- La2Si2N4S (space group P21): PBEsol calculated min. direct gap 1.64 eV
- Fe2OsAl2Si3 (space group P-1): HSE06 calculated min. direct gap 1.18 eV
- Sr3SnTe4 (space group R-3m): HSE06 calculated min. direct gap 1.95 eV
- ZnP8Te (space group P21/m): HSE06 calculated min. direct gap 0.27 eV
- ThSn2O6 (space group C2/m): HSE06 calculated min. direct gap 4.65 eV, ρ_calc 7.26 g/cm³, ΔE vs. competing phases 68 meV atom⁻¹
- Mg4InGa3Sb4Se4 (space group P3m1): HSE06 calculated min. direct gap 0.50 eV
- SeO2 (space group P41212): HSE06 calculated min. direct gap 3.88 eV, calculated electronic band gap E_g with SOC included 3.85 eV
- CaLa2CeN4 (space group C2/m): HSE06 calculated min. direct gap 1.69 eV
- BaMg2Si2O7 (space group Pnma): HSE06 calculated min. direct gap 6.22 eV
- CdSn3GeTe3Se2 (space group P3m1): r2SCANh calculated min. direct gap 1.05 eV, calculated electronic band gap E_g with SOC included 0.85 eV, ρ_calc 5.93 g/cm³, ΔE vs. competing phases 48 meV atom⁻¹
- Li2HgTe2 (space group Fdd2): r2SCAN+rVV10 calculated min. direct gap 1.66 eV
- Cs2RbAg2GaS4 (space group P21/c): HSE06 calculated min. direct gap 3.18 eV
- Al4V2O11 (space group P-1): HSE06 calculated min. direct gap 3.92 eV
- Y2AlTeSeBr3Cl2 (space group P-1): HSE06 calculated min. direct gap 3.66 eV
- LiCuB2S4 (space group I-4): HSE06 calculated min. direct gap 3.01 eV, ρ_calc 3.19 g/cm³
- SrBiO2Br (space group Pnma): HSE06+D3 calculated min. direct gap 4.44 eV, ρ_calc 6.76 g/cm³, ΔE vs. competing phases 20 meV atom⁻¹
- LiDy2TaO6 (space group P21/c): HSE06 (remark: 4f levels left out) calculated min. direct gap 5.89 eV
- OsAl2 (space group Fddd): HSEsol calculated min. direct gap 1.55 eV, ρ_calc 9.97 g/cm³
- LiZr2RhIrCuSn2 (space group R3m): HSE06 calculated min. direct gap 0.83 eV
- Rb2BrCl5 (space group Pmc21): HSE06 calculated min. direct gap 3.71 eV, calculated electronic band gap E_g with SOC included 3.67 eV
- AlNOF4 (space group P21): HSE06 calculated min. direct gap 4.98 eV
- Zn3Sb2Se6 (space group I-43m): HSE06 calculated min. direct gap 2.84 eV
- CrSiS3 (space group P-31m): HSE06 calculated min. direct gap 2.36 eV
- CuB6Se2 (space group Aea2): HSE06 calculated min. direct gap 1.73 eV